First-principles data

Compound; Space group; Case; Functional; Work function [eV]
(100)-oriented Ba2 In3 Pd4 Sn1 surface; P-4m2, No. 115; top layer BaPd2InSn, then BaPd2In2; r2SCAN; 3.50